fluorine-terminated (0001) surface of α-quartz SiO2 (9.7 F atoms per nm²), etch step (*O)2SiF2 + H2O(g) → (*O)SiF2(OH) + *OH (H2O breaking the Si-O back bond), lateral cell size: 1.44 nm²; HSE06-D3(BJ)//r²SCAN+rVV10 with a CCSD(T) cluster correction (remark: not checked against measurements); adsorption energy before reaction (negative if bound): -0.28 eV; reaction energy (from the separated reactants to the product): -0.05 eV
clean Si(001)-(2×1) surface, reaction SiH2Cl2(g) → SiHCl2* + H* (dissociative adsorption) at the two atoms of one dimer (bare Si and bare Si), 2.36 nm² simulation cell; HSE06-D3(BJ)//r²SCAN+rVV10 (remark: not checked against measurements); adsorption energy before reaction (negative if bound): -0.53 eV; reaction energy (from the separated reactants to the product): -2.50 eV
H-covered Si(001)-(2×1) with rebonded SB step edges, apart from the reacting sites, reaction SiH3CH3(g) → SiH2CH3* + H* (dissociative adsorption; SiH2CH3 goes to the Ge atom and H to the Si atom) at two neighbouring rebonded atoms at a step's foot (bare Si and bare Ge), 4.73 nm² simulation cell; RPBE//r²SCAN+rVV10 (remark: not checked against measurements); adsorption energy before reaction (negative if bound): -0.06 eV; reaction energy (from the separated reactants to the product): -1.78 eV
amorphous InGaZnO4 slab with an areal density of 6.9 OH per nm², etch step HF(g) → F (on 1 In) + H (on 1 O) (HF splitting its H-F bond, starting over In and O), in-plane supercell area: 1.16 nm2; ωB97M-V//r²SCAN+rVV10 (remark: not checked against measurements; one patch of a glass that a learned potential made; the surface is metastable, as it has a lower form); adsorption energy before reaction (negative if bound): -0.56 eV; reaction energy (from the separated reactants to the product): -0.72 eV